DFT results

[r2SCAN] rhombohedral BaAu3 [R-3m]: volume = 26.3 Å³/atom
[PET-OMat-S (machine-learned potential)] orthorhombic Zn2CdHgS3Se [Amm2], +2.25% biaxial (100) strain at constant perpendicular cell length: softest optical mode frequency at q = 0 (negative if unstable) = 31.39 cm-1
[PBEsol] tetragonal K2SrSnTe4 [I-42m], -0.75% uniaxial strain parallel to [100]: total energy per atom referenced to zero strain = 0.183 meV/atom, applied uniaxial stress (σ > 0 for tension) = -0.225 GPa
[PBEsol] cubic LiHfPtAl [F-43m]: effective mass of electrons = 1.70 m_0